Mo in Im-3m, randomly placed interstitial N atoms, 6.0 per 100 lattice sites, atoms at rest, averaged over directions | LDA + Kubo-Greenwood on PBEsol geometries (remark: not checked against measurements) | residual resistivity ρ0 34.2 μΩ-cm | residual resistivity per unit defect concentration 5.7 μΩ cm per % of sites
RuSi in Pm-3m, randomly placed Ru atoms on Si sites, 6.1 per 100 lattice sites, or 12% of the Si sites, atoms at rest, averaged over directions | r2SCAN + Kubo-Greenwood on PBEsol geometries (remark: not checked against measurements) | residual resistivity ρ0 176 μΩ-cm | residual resistivity per unit defect concentration 29 μΩ cm per % of sites
orthorhombic titanium disilicide in Fddd, No. 70, random distribution of B on the Si sublattice, concentration 18% on the silicon sublattice, 11.9 per 100 sites overall, frozen ions, orientationally averaged | PBEsol + Kubo-Greenwood (remark: not checked against measurements) | residual resistivity ρ0 78.8 μΩ-cm | residual resistivity per unit defect concentration 6.6 μΩ cm per % of sites
orthorhombic zirconium disilicide in Cmcm, No. 63, random distribution of interstitial oxygen, defect-to-lattice-site ratio 2.9:100, frozen ions, orientationally averaged | LDA + Kubo-Greenwood on PBEsol geometries (remark: not checked against measurements; over 15% unsure, as the sampled cells differ; the extrapolation to zero broadening is over 20% unsure) | residual resistivity ρ0 70.0 μΩ-cm | residual resistivity per unit defect concentration 24 μΩ cm per % of sites
trigonal Ni2Al3 in P-3m1, No. 164, random distribution of nickel vacancies, concentration 8% on the nickel sublattice, 3.0 per 100 sites overall, frozen ions, orientationally averaged | LDA + Kubo-Greenwood on PBEsol geometries (remark: not checked against measurements) | residual resistivity ρ0 19.5 μΩ-cm | residual resistivity per unit defect concentration 6.5 μΩ cm per % of sites
RhSi in Pnma, randomly placed Rh atoms on Si sites, 6.0 per 100 lattice sites, or 12% of the Si sites, atoms at rest, averaged over directions | PBEsol + Kubo-Greenwood (remark: not checked against measurements; the host has few or slow carriers, so it may be off severalfold; many defects may have changed form on relaxing; a cell changed shape, which a film might not allow) | residual resistivity ρ0 244 μΩ-cm | residual resistivity per unit defect concentration 41 μΩ cm per % of sites
Al3Sc as a non-crystalline solid, melt-quenched, frozen ions | PBEsol + Kubo-Greenwood (remark: the same calculation in r2SCAN missed its lab check on glasses; a learned potential made the glass) | residual resistivity ρ0 109 μΩ-cm
cubic nickel disilicide in Fm-3m, No. 225, random distribution of interstitial hydrogen, defect-to-lattice-site ratio 12.1:100, frozen ions, orientationally averaged | PBEsol + Kubo-Greenwood (remark: not checked against measurements; over 15% unsure, as the sampled cells differ; many defects may have changed form on relaxing; not fully relaxed) | residual resistivity ρ0 38.5 μΩ-cm | residual resistivity per unit defect concentration 3.2 μΩ cm per % of sites